When a Zn atom (bonded to 4 O at 1.92 to 2.08 Å) in amorphous InGaZnO4 (defect-free, quenched sample 7) is calculated with r2SCAN with semicore states (remark: such values missed their lab check; a learned potential made the glass), the C_Q (e²qQ/h) of ⁶⁷Zn is 18.5 MHz.